Simulation summary

| Crystal | Functional | Remark | E_form [eV atom⁻¹] | lab value |
|---|---|---|---|---|
| CdI2-type MnI2 | revPBE | it relaxed far from the starting structure | -0.50 | formation enthalpy -0.84 eV/atom (298 K) |